Calculated properties

compound	symmetry	system	method	remark	result
wurtzite zinc oxide	-	Sn dopant on a Zn site, 1×10²⁰ cm⁻³ of defects in the +2 charge state, neglecting phonon-carrier scattering	HSE06 (partly with r2SCAN force constants) + T-matrix and Boltzmann transport	the same calculation in r2SCAN missed its lab check on dopants that give free carriers; the defect's scattering is probably a little low; the change in the bonds probably reaches beyond the atoms calculated; the longest shear waves are probably too slow	mean phonon-defect scattering rate τ⁻¹ at a frequency of 0.5 THz 0.033 ns⁻¹; mean phonon-defect scattering rate τ⁻¹ at a frequency of 1 THz 0.50 ns⁻¹
a-InGaZnO (In:Ga:Zn = 3:1:1)	-	In atom (bonded to 5 O; 3.00 Å from the defect) at interstitial H (charge -1; as a hydroxyl; nearest metals In at 2.7 Å, In at 2.7 Å, In at 2.9 Å, In at 3.0 Å and Ga at 3.0 Å)	DFT-r2SCAN	such values missed their lab check, which had only other elements; a learned potential made the glass; metals trap two of the electrons, and in HSE06 such forms are almost never as stable as charge +1	C_Q(¹¹⁵In) 164 MHz; η_Q 0.75
the reaction 7 CoSi(s) + Co(iPr-dad)2(g) → 4 Co2Si(s) + Si3N4(s) + 8 C(s) + 8 CH4(g)	-	iPr-dad: 1,4-diisopropyl-1,4-diazabutadiene	optB88-vdW//rev-vdW-DF2	this method missed its lab check, putting depositions too far uphill	electronic energy of reaction -11.07 eV; Gibbs reaction energy at 200 °C, all gases at 1 bar each -15.79 eV; Gibbs reaction energy at 300 °C, all gases at 1 bar each -16.63 eV; Gibbs reaction energy at 400 °C, all gases at 1 bar each -17.46 eV
α-quartz SiO2	P3221	vacancy of Si, net spin 1 μB at charge -1 and 0 μB at charge -2, in a metastable form at charge -2	DFT-r2SCAN	one charge is never the lowest (negative U); such values missed their lab check	relaxation energy in charge state -1, from the equilibrium geometry of charge state -2 1.07 eV; Huang–Rhys factor on the q = -1 potential energy surface, starting from the q = -2 structure 35; 1D effective phonon energy ħΩ, charge -1, -1/-2 CCD 23 meV; relaxation energy in charge state -2, from the equilibrium geometry of charge state -1 1.22 eV; Huang–Rhys factor on the q = -2 potential energy surface, starting from the q = -1 structure 39; 1D effective phonon energy ħΩ, charge -2, -1/-2 CCD 24 meV
gas-phase reaction Hf(NEt2)4 + H2O → Hf(NEt2)3(OH) + HNEt2	-	-	transition-state theory on PBE0-D3(BJ)	not checked against measurements; the reactants first form a complex; the barrier from the reactants' complex may be much higher	base-10 logarithm of the per-molecule reaction rate in s⁻¹ at 200 °C and p(co-reactant) = 100 Pa 4.3; base-10 logarithm of the per-molecule reaction rate in s⁻¹ at 300 °C and p(co-reactant) = 100 Pa 3.8; base-10 logarithm of the per-molecule reaction rate in s⁻¹ at 400 °C and p(co-reactant) = 100 Pa 3.5
the aqueous conversion of [Ce(HO2)(OH)(H2O)5]⁺ (distorted dodecahedral, doublet, ligand bound by 1 O and 1 OH, protonated at coordinated O) to [Ce(HO2)(OH)(H2O)3]⁺ (trigonal prismatic, doublet, ligand bound by 1 O and 1 OH, protonated at coordinated O)	-	balanced by liquid water; ligand, in any protonation state: peroxide	ωB97M-V/SMD//B3LYP-D4 with no outer waters	not checked against measurements	standard Gibbs energy change at 25 °C 1.7 kJ mol⁻¹
Ni(CH2CHCH2)(CH2CHCH)(ads) → Ni(CH2CHCH2)(ads) + CH2CHCH(ads) on δ-Ni2Si(100) with Ni termination, axes b < a < c	-	-	r2SCAN+rVV10//rev-vdW-DF2	the same calculation in rev-vdW-DF2 missed its lab check; the saddle has no imaginary mode on a rigid slab	activation barrier relative to the adsorbed reactant 0.43 eV
the gas-phase dissociation HfBr(NMe2)3⁺ → Hf(NMe2)3⁺ + Br	-	-	ωB97M-V//ωB97X-D3(BJ)	not checked against measurements	ΔE_diss(0 K) 2.75 eV
Ti-substituted InGaZnO4 (R3m, 11.1% of the Zn sublattice, 1.4×10²¹ cm⁻³)	-	Ga/Zn layer-ordered crystal, periodic neutral dopants, pristine r2SCAN cell, no SOC	HSE06 on r2SCAN geometries	not checked against measurements	ratio of doped to pristine band group velocity at the Fermi level, with supercell folding corrected for 1.01; Fermi-surface spectral weight of the unfolded band 98 %; contribution of titanium orbitals to the band on the Fermi surface (FS) 0.8 %; Fermi-surface band character from the original atom on the dopant site, before substitution 0.9 %
interstitial C in a stack of amorphous SiO2 between Mo(110) electrodes with 1.8 more O per nm²	-	in the electrode's outer plane at interface 1, 8.9×10¹³ per cm²	DFT-HSE06	one site in one model	Bader partial charge of C -1.43 e
substitutional nitrogen impurity (N_O) in an amorphous oxide of Ga and Zn in the atomic ratio 1:1	-	O site, d(O–Ga) = 1.92, 1.96 Å and d(O–Zn) = 2.00, 2.21 Å in the pristine structure	DFT-r2SCAN	a learned potential made the glass; not checked against measurements, and a related check on crystals missed; a single hole may be bound too weakly; one site in one model	E_CBM - E(0/-1) 1.26 eV; E(0/-1) - E_VBM 0.44 eV
Re2Al	I4/mmm	Al vacancy	r2SCAN + transition-state theory with r2SCAN vibrations	this method missed its lab check on diffusion in compounds	log10 of the basal-plane defect diffusion coefficient in cm²/s at 300 °C -30.2
tungsten	Im-3m, No. 229	interstitial B, B2H6/H2 atmosphere at 1 bar per gas, in the absence of compound formation	PBEsol on rescaled r2SCAN geometries	the same calculation in r2SCAN missed its lab check on heats of solution	base-10 logarithm of the solid solubility of boron at 100 °C in atoms per matrix atom -22.5; base-10 logarithm of the solid solubility of boron at 400 °C in atoms per matrix atom -10.1; base-10 logarithm of the solid solubility of boron at 800 °C in atoms per matrix atom -4.2
MoSi2-type Ti2Zn	I4/mmm, No. 139	-	optB88-vdW//rev-vdW-DF2	not checked against measurements	enthalpy of formation at 298 K (harmonic approximation) -0.163 eV/atom
Ti on W's site beside O on Se's site in free-standing monolayer 2H-WSe2	-	-	DFT-HSE06	the spin is unsure; may be a broken-symmetry spin state; such sites, shapes and spins missed their lab check	total magnetic moment (spin only) in charge state 0 0.0 μ_B
the gas-phase dissociative electron attachment e⁻ + MgFCl → MgCl⁻ + F	-	-	CCSD(T)//ωB97X-D3(BJ)	not checked against measurements	0 K thermochemical threshold energy 4.46 eV
GaMe3 adsorbed on a free sheet of graphene	-	adsorbed without dissociation, 0.77/nm²	r2SCAN+rVV10	-	net Bader charge of the adsorbate -0.01 e; adsorbate-induced work-function shift, Δφ 0.08 eV
amorphous In-Ga oxide (In:Ga = 1:1)	-	In atom (neighbours O at 2.09, 2.11, 2.16, 2.18 and 2.28 Å; H at 2.44 Å; nearest metal Ga at 3.14 Å; 2.11 Å from the defect) at an O vacancy holding two H (charge +1; as H2; the missing O was bonded to 1 In and 2 Ga; nearest metals Ga at 1.8 Å, In at 2.1 Å, Ga at 3.0 Å, Ga at 3.0 Å and Ga at 3.2 Å)	LAK on r2SCAN geometries	a learned potential made the glass; it may ionize in a larger cell; this form is never the stable one in HSE06	s contribution to the local spin moment in the PAW sphere 0.037 electrons; on-site p spin magnetisation within the PAW radius 0.033 electrons; d component of the site-projected spin magnetisation (PAW sphere) 0.009 electrons
Sr–Xe pair (neutral atoms, isolated)	-	spin-polarized (unrestricted), lowest state found	scalar-relativistic CCSD(T)	unlike r2SCAN's	N↑ − N↓ at 0.4 Å separation 0.00; N↑ − N↓ at 1.3 Å separation 2; N↑ − N↓ at 1.5 Å separation 0.00
Be–Ar pair (neutral atoms, isolated)	-	energy: CM frame, scattering: classical, potential: repulsive part, state: lowest found	scalar-relativistic ωB97M-V	not checked against measurements	transport cross-section σ_tr at E = 100 eV 1.97 Å²; transport cross-section σ_tr at E = 300 eV 0.896 Å²; transport cross-section σ_tr at E = 1000 eV 0.340 Å²; transport cross-section σ_tr at E = 3000 eV 0.117 Å²
W(100) substrate with a pseudomorphic V coating	-	-	DFT-PBEsol	the same calculation in r2SCAN+rVV10 missed its lab check on wetting; the program warned about an electronic state	first-layer binding energy per atom with respect to isolated gas-phase atoms (positive if bound) 6.78 eV
gas-phase reaction HfCpCl3 + Si(OCH3)(OSiH3)3 → Hf(CH3O)Cl3 + Si(OSiH3)3(cyclo[CHCHCHCHCH])	-	second reactant: a molecular model of a methoxy group; surface modeled: silica	ωB97X-D3(BJ)	another of the model's groups binds in the highest saddle, which may lie too low	entropy of activation at 298 K and 1 bar (singlet pathway, from separated reactants) -265.4 J/(mol K); ZPE correction to the singlet barrier height measured from the isolated reactants 5.1 kJ mol⁻¹
Ga on Al's site near the interface of amorphous Al2O3 on amorphous InGaZn4O7	-	0.1 Å into the amorphous InGaZn4O7 from interface 1, at a site bonded to 5 O	DFT-r2SCAN	one site in one model; shallow levels aren't counted	charge state stable throughout the band gap of amorphous InGaZn4O7 0.00 e
CH2C on Si-terminated h-MoSi2(10-11)	-	-	rev-vdW-DF2	-	d_min(C–Si), adsorbate C to surface Si 1.91 Å; d_min(C–Mo), adsorbate C to surface Mo 2.24 Å; intramolecular C–C bond length of the adsorbed species 1.41 Å; intra-adsorbate C–H bond length 1.09 Å